DFT results

According to HSE06, RhPdCuAl in F-43m (remark: without LO-TO splitting) has a highest Γ-point phonon frequency of 278 cm-1.